amorphous ternary oxide containing gallium and zinc in a mole ratio of 2 to 1, O atom (bonded to 3 Ga; 3.09 Å from the defect) at interstitial H (charge +1; as a hydroxyl; nearest metals Ga at 2.3 Å, Zn at 2.5 Å, Zn at 2.5 Å, Ga at 2.9 Å and Ga at 3.1 Å) by LAK on r2SCAN geometries (remark: such values missed their lab check; a learned potential made the glass) => quadrupole coupling C_Q of ¹⁷O 5.72 MHz
amorphous ternary oxide containing indium and zinc in a mole ratio of 5 to 1, O atom (bonded to 1 In and 2 Zn at 1.87 to 2.03 Å), melt-quench model no. 6, without defects by r2SCAN (remark: such values missed their lab check; a learned potential made the glass) => quadrupole coupling C_Q of ¹⁷O 4.11 MHz, field-gradient asymmetry η 0.09